DFT results

Formula	Symmetry	Case	Method	Result
LN-type zinc metatitanate	-	uniaxial strain ∥ [0001]: +1.2%	DFT (PBEsol)	energy relative to the unstrained cell 0.742 meV/atom; uniaxial stress, positive in tension 2.339 GPa
LaLi3Al2	P6/mmm, #191	uniaxial strain ∥ [11-20]: +1%	HSE06 hybrid DFT	energy relative to the unstrained cell -1.881 meV/atom; uniaxial stress, positive in tension -2.090 GPa
Cr2Mn	C2/m	-3% biaxial strain in the (010) plane	PET-OMat-S (machine-learned potential)	energy relative to the unstrained cell 24.96 meV/atom; mean in-plane stress, positive in tension -12.31 GPa
InGaAlSb3	Cm	-1.5% uniaxial strain along [001]	HSE06 hybrid DFT	energy relative to the unstrained cell 1.195 meV/atom; uniaxial stress, positive in tension -0.823 GPa
AgC6F5	Cmcm	+3.38% shear strain between [001] and [100]	PET-MAD-S 1.6+D3(BJ) (machine-learned potential)	energy relative to the unstrained cell 0.136 meV/atom; shear stress 0.105 GPa
BaCu2O2	I41/amd, #141	(110) in-plane biaxial strain of +1.5%	PET-OMAD-S (machine-learned potential)	energy relative to the unstrained cell 2.446 meV/atom; mean in-plane stress, positive in tension 1.482 GPa
Mo2Al3	I4/mmm, #139	(001) in-plane biaxial strain of +2.4%	PET-MAD-S 1.6 (machine-learned potential)	energy relative to the unstrained cell 15.20 meV/atom; mean in-plane stress, positive in tension 6.554 GPa
LaNiO3	R-3c, #167	+3% (0001) biaxial strain, out-of-plane dimension fixed	SevenNet-0 (machine-learned potential)	energy relative to the unstrained cell 19.07 meV/atom; mean in-plane stress, positive in tension 8.573 GPa
Ir7RhNi2	P3m1, #156	ε = +3% along [0001], all other strain components zero	MACE-MPA-0 (machine-learned potential)	energy relative to the unstrained cell 15.64 meV/atom; uniaxial stress, positive in tension 11.74 GPa
MgPb4S5	R-3m, #166	ε = -1.5% along [11-20], all other strain components zero	r2SCAN meta-GGA	energy relative to the unstrained cell 1.767 meV/atom; uniaxial stress, positive in tension -1.476 GPa
In3BN2P2	P3m1, #156	(0001) in-plane biaxial strain of -1.2%	PET-OMAD-S (machine-learned potential)	energy relative to the unstrained cell 2.733 meV/atom; mean in-plane stress, positive in tension -2.208 GPa
BeMn3Te4	P-4m2	+1.5% uniaxial strain along [110]	SevenNet-l3i5 (machine-learned potential)	energy relative to the unstrained cell 0.576 meV/atom; uniaxial stress, positive in tension 0.414 GPa